Computed values

At the r2SCAN+rVV10 level, the reaction SiH2(g) → SiH2* (addition to dangling bonds; one Si atom bonds to the bare site) at a bare C atom on (111) surface of diamond covered with hydrogen except at the reaction site (co-adsorbed H on an adjacent C, slab supercell with 0.88 nm² surface area per side) shows a Si-C bond length of the newly formed bond in the product of 1.96 angstrom.